Computed values

| crystal | space group | functional | ΔE$_f$ [eV/atom] |
|---|---|---|---|
| PtPS | Pbcn, orthorhombic | r2SCAN | -0.63 |
| Al$_2$SrAs$_2$ | P6$_3$/mmc, hexagonal | r2SCAN | -0.82 |